r²SCAN-D4/SMD//B3LYP-D4 with no outer waters gives the aqueous equilibrium [Hf(OH)4(H2O)2] + C6H6O3 ⇌ [Hf(C6H5O3)(OH)3(H2O)] + 2 H2O (ligand, in any protonation state: maltolate) (remark: not checked against measurements, and ωB97M-V/SMD's mean absolute error on binding constants is 9.3 log units) a logarithmic equilibrium constant log K at 25 °C of 9.0.
rev-vdW-DF2//r²SCAN+rVV10 gives the reaction Br* + H* → HBr(g) (recombinative desorption) at neighbouring atoms of two dimers in one row (Ge-Br and Sn-H) on otherwise clean Ge(001)-2×1 (2.56 nm² cell) (remark: not checked against measurements) a reaction energy ΔE_r to the isolated products of 1.25 eV.
harmonic transition-state theory on rev-vdW-DF2 predicts that the reaction CH2CCHCHCHCCH* → CHCCHCHCHCCH* + H* on Rh(100) (remark: this method missed its lab check on barriers) has a log10(k_1/s⁻¹), forward step, T = 200 °C of 11.2, a log10(k_1/s⁻¹), forward step, T = 300 °C of 11.5, a log10(k_1/s⁻¹), forward step, T = 400 °C of 11.8, a log10 k_b (s⁻¹ per site, unit coverages) at 300 °C of 6.9 and a log10 of the reaction probability per gas-surface collision at 300 °C of 0.0.
r2SCAN predicts that Ru interstitial in a-SrTiO3 (ensemble mean over amorphous models, lowest-energy site in each) (remark: not checked against measurements; a learned potential made the glass) has a (3+/4+) charge transition level above the VBM of 0.83 eV, a (2+/3+) charge transition level above the VBM of 1.66 eV, a (+/2+) charge transition level above the VBM of 2.07 eV and a (0/+) charge transition level above the VBM of 2.49 eV.
HSE06 on r²SCAN geometries gives an H atom (of a hydroxyl; nearest O at 0.990 and 1.84 Å; its O has Zn at 2.02 Å (which has 4 O), Zn at 2.06 Å (4 O), In at 2.20 Å (5 O)) at interstitial H (charge +1; as a hydroxyl; nearest metals Zn at 2.4 Å, Zn at 2.4 Å, Zn at 2.6 Å, Zn at 2.6 Å and In at 2.6 Å) in amorphous oxide of In and Zn in the atomic ratio 1:3 (remark: such values missed their lab check, which had only other elements; a learned potential made the glass) a ²H QCC (C_Q) of 0.221 MHz and an EFG asymmetry parameter η of 0.05.
HSE06 gives Si-site Zn near the a-SiO2/a-InGaZnO4 interface (4-coordinated site (all O) in amorphous SiO2, 2.1 Å away from interface 2) (remark: one site in one model) a spin-only total magnetic moment of the supercell, charge state +1 of 1 μ_B, a closest-neighbor bond length of the Zn atom, to O, charge state +1 of 1.848 angstrom, an IAO atomic charge of Zn for the defect in charge state +1 of 1.55 e and a Hirshfeld spin on the main spin-bearing atom, O, q = +1 of 0.72 μ_B.
HSE06 predicts that an N vacancy with added 2 H near the interface of Al2O3 on Al0.25Ga0.75N(0001) (1.5 Å into the Al0.25Ga0.75N from interface 1, the Ga face, (0001), of Al0.25Ga0.75N against Al2O3) (remark: one site in one model; its depth differs with its charge; this method missed its lab check) has a (+3/+1) charge transition level above the VBM of Al0.25Ga0.75N of 2.15 eV.
DD-r²SCAN predicts that interstitial F next to interstitial O in diamond cubic Si (space group Fd-3m) (net spin 1 μB at charge 0 and 0 μB at charge -1, in a metastable form at charge -1) (remark: one charge is never the lowest (negative U); one charge would lose its carrier to a band; such barriers missed their lab check, and real ones can be far lower) has a classical electron-capture energy barrier from the crossing of the configuration-coordinate curves, initial charge 0 of 0.07 eV, an electron capture barrier from Marcus theory (initial charge state 0) of 0.06 eV and an activation barrier for capture of a hole at charge -1, Marcus model of 2.07 eV.
TASK predicts that oxygen interstitial close to the amorphous Al2O3/amorphous InGaZnO4 interface (4.1 Å into the amorphous InGaZnO4 from interface 2, bonded to 1 Ga + 1 O + 1 Zn at charge 0, bonded to 1 Al + 2 In + 1 Zn at charge -2) (remark: one site in one model; a metastable level in HSE06; includes a wider rearrangement of the stack; not converged with the cell's size; its depth differs with its charge; the same calculation in HSE06 missed its lab check) has a defect level (-1/-2) above E_V of a-InGaZnO4 of 0.38 eV.
r²SCAN+rVV10//rev-vdW-DF2 gives the splitting of adsorbed H2 into 2 adsorbed hydrogen atoms on the iridium (211) surface carrying 2.2 cyclopentadienyl groups per square nanometer (A = 1.82 nm²) (remark: the same calculation in rev-vdW-DF2 missed its lab check on clean surfaces' barriers; it may split as it lands; the saddle is mainly another motion than the bond's breaking) an energy barrier for the surface reaction from the adsorbed initial state of 0.06 eV.
RPBE on r²SCAN geometries predicts that cadmium diffusion by exchange with a vacancy in TaN (space group No. 187) (on the N sublattice, in a pair with one N vacancy) (remark: not checked against measurements; may not be converged with the cell's size; a structure wasn't relaxed in its final electronic state; the host rearranges differently round the pair and the lone vacancy) has a solute–vacancy binding enthalpy at 0 K (positive when the pair is bound) of 0.90 eV.
r2SCAN predicts that Mg_Si at the Si core of the basal-plane 90° Shockley partial dislocation in SiC (space group No. 186) (4H polytype, Burgers vector 1/3⟨1-100⟩, line along ⟨11-20⟩, glide plane (0001), core structure: glide set, with the double-period reconstruction, one defect per 12.3 Å of line) (remark: this method missed its lab check in Si) has a dislocation binding energy for a Fermi level 0.48 eV above the valence band maximum, positive if attractive of 2.92 eV and a dislocation binding energy for a Fermi level 2.4 eV above the valence band maximum, positive if attractive of 1.23 eV.
DD-PBE0 on HSE06 geometries gives F on O's site next to F on O's site in alpha-quartz GeO2 (space group P3121) (charge +1, spin 1/2, about C1 symmetry, nucleus: F with 1 Ge at 1.72 Å, part of the defect, 3.2 Å from the atom with the most spin) (remark: this charge is never the stable one) an a_iso(¹⁹F) of 3.66 MHz, an axial component b of the fluorine-19 hyperfine interaction (A∥ = a_iso + 2b) of 1.55 MHz and an atomic spin population (Voronoi partitioning) of 0.000 electrons.
DD-PBE0 on r²SCAN+rVV10 geometries predicts that a rutile cell of 16 TiO2 formula units with substitution of 1 Ga for Ti and 1 Cl for O (minimum-energy configuration among those examined, no residual stress, sp. gr. Cm) (remark: not checked against measurements; the rutile cell can't hold a distortion that may lower it) has a calculated energy band gap of 3.22 eV.
RPBE on r²SCAN geometries predicts that one impact of a neutral 25 eV Ar atom on hydroxylated monoclinic HfO2(001), with 7.6 bridging OH per nm², after adding 7.6 HF per nm² (incident along the normal, aimed at a point 0.1 Å from the highest Hf atom, on a line that passes 0.70 Å from F at the top and 1.99 Å from H at the top, slab at 0 K) (remark: not checked against measurements; a longer run might end differently; one trajectory, not a mean) has a net impact-induced energy change after slab relaxation, counting departed species at rest and taking the unimpacted slab plus free projectile as zero of 0.77 eV.
r2SCAN predicts that manganese diffusion by exchange with a vacancy in Ti3SiC2 (space group No. 194) (on the Si sublattice, in a pair with one Si vacancy) (remark: not checked against measurements) has a solute–vacancy binding enthalpy at 0 K (positive when the pair is bound) of -0.04 eV.